DFT results

When As3P (space group R-3m, #166) is calculated with LDA, the mixing energy relative to As and P in the R-3m structure is 32.44 meV per atom, the polycrystalline shear modulus in the Voigt-Reuss-Hill approximation is 45.46 GPa, the VRH Young's modulus is 109.9 GPa, the C11 is 156.2 GPa, the C12 is 44.54 GPa and the C13 is 35.40 GPa.